Computed values

CsCl-type YAl, (110) surface, 12.6 Å film
functional: r2SCAN meta-GGA
density of electronic states g(E) within roughly 0.2 eV on either side of the Fermi level: 0.477 states/eV per atom

NbGe2 (space group P6422)
functional: HSE12
density of electronic states g(E) within roughly 0.4 eV on either side of the Fermi level: 0.266 states/eV per atom

Pd3Bi (space group Pmma), (100) surface, 7.0 Å film
functional: r2SCAN meta-GGA
surface formation energy: 0.96 J m-2

Pb2GeBr6 (space group P-31m)
functional: HSE06 hybrid DFT
calculated max. energy gap near EF: 2.981 eV
calculated electronic gap between occupied and empty levels: 2.981 eV

In4Ga3Te6Se (space group P-1), neutral Te vacancy (next to 2 Ga and 4 In), 28-atom cell, from the pure elements
functional: BEEF-vdW
remark: doubtful: it includes the strain energy of another functional's geometry
formation energy E_f: 0.78 eV

LiSr2RuO6 (space group I4/m), (100) surface, 5.4 Å film
functional: PBEsol+DMFT
long-time d-shell moment in the paramagnet (maximum over sites): 0.842 μB
maximum instantaneous local moment of a d shell: 1.749 μB

K3ReC4N4O2 (space group P-1), neutral missing O atom, 28-atom cell
functional: PBEsol+SOC
total spin moment per cell: 1.944 μB
largest on-site spin moment: 0.802 μB
maximum absolute site-resolved orbital moment m_orb: 0.031 μB

SrPt2ZnIn (space group I-4m2), neutral missing Pt atom, 25-atom cell
functional: WC
density of electronic states g(E) within roughly 0.4 eV on either side of the Fermi level: 0.441 states/eV per atom